Computed values

We ran PBEsol on vanadium on the W site in TaWMoN3 in P3m1 (on 1 of 4 sublattice sites) and found that its energy of substitution is -2.41 eV.
We ran rSCAN on In3GaP4 in P-43m and found that its m_e* is 0.09 m0.
When a (11-20)-oriented Cd2SeTe surface in P3m1 (film thickness 9.1 Å) is calculated with PBE, the E_vac − E_VBM is 5.59 eV.
When a (001)-oriented Cu3Al surface in Pmmn (film thickness 9.1 Å) is calculated with EAM (force field), the E_surf is 1.35 J/m2.
We ran HSE06@PBE on a (11-20)-oriented BaCaF4 surface in R-3m (film thickness 8.4 Å) and found that its E_vac − E_VBM is 8.28 eV.
We ran HSE06@PBE on the (10-10) surface of 2H-SiC in P63mc (8.0 Å film, hydrogen-capped) and found that its calculated band gap is 3.99 eV. When bulk SiC (2H, P63mc) is measured, the band gap is 3.2 eV.
We ran PET-MAD-S 1.6 (machine-learned potential) on MgY2Ge2 in P4/mbm and found that its mean atomic volume is 22.4 Å3/atom.
When BaSrSnTiO6 in Pmmm is calculated with rigid-ion Morse (force field), the G_H is 90.89 GPa, the isotropic Young's modulus in the Voigt–Reuss–Hill (VRH) scheme is 229.2 GPa and the Γ-point frequency of the computational cell's topmost phonon branch is 751.4 cm-1.
We ran GFN1-xTB (tight binding) on Sn2GeSi5 in P1 and found that its mean atomic volume is 24.4 Å3/atom.
When B on the C site in Ti2GaC MAX phase (25% B substitution) is calculated with revPBE, the density of states within about 0.4 eV of the Fermi energy is 0.457 states/eV per atom.
We ran MACE-MPA-0 (machine-learned potential) on a neutral Nb vacancy defect (next to 3 C and 3 N) in Ta2Nb3CN4 in Cm (30-atom cell, μ_i = μ_i(pure element)) and found that its defect formation enthalpy ΔH_f is 3.15 eV.
When a (100)-oriented Ga3PAsSb surface in Imm2 (film thickness 6.0 Å) is calculated with revPBE, the calculated band gap is 0.00 eV.
We ran PBEsol on a (100)-oriented CrFeAs surface in P4/nmm (film thickness 5.4 Å) (remark: doubtful) and found that its E_surf is 2.13 J/m2.
We ran HSE06 on a (110)-oriented zincblende AlP surface (film thickness 5.8 Å) and found that its electron affinity (EA) is 4.98 eV.
We ran r2SCAN+rVV10 on Te on the I site in a sheet of ZrPI (11.1% Te substitution) (remark: doubtful) and found that its E_vac − E_F is 6.63 eV.
When BaPbTi2O6 in I4mm is calculated with PBEsol, the calculated widest gap in the density of states around E_F is 1.928 eV and the calculated gap between the highest occupied and lowest unoccupied levels is 1.928 eV.